Simulation summary

gas-phase reaction TiI(OMe)3 → Ti(OMe)3 + I by PBE0-D3(BJ) => Ti-I bond length to the leaving ligand in the reactant 2.623 angstrom, total Mayer-Wiberg bond order to the leaving ligand 0.87, relaxed force constant of the bond that breaks 140 N/m, net charge on the dissociating ligand in the undissociated reactant from Bader analysis -0.59 e, electronic dissociation energy to unrelaxed fragments 354 kJ mol⁻¹